Formula & Symmetry & Method & Result \\
\hline
cesium potassium mercury chloride (CsKHgCl4) & #11 & r²SCAN with spin–orbit coupling & spin-splitting energy ΔE (VB) 0.00 meV; linear-in-k valence-band spin-splitting parameter 0.00 eV Å; conduction band spin-splitting energy 0.00 meV; k-linear conduction-band spin-splitting coefficient 0.00 eV Å \\
Ag2CsSbCl6 & #146 & r²SCAN with spin–orbit coupling & spin-splitting energy ΔE (VB) 13 meV; linear-in-k valence-band spin-splitting parameter 0.22 eV Å; conduction band spin-splitting energy 14 meV \\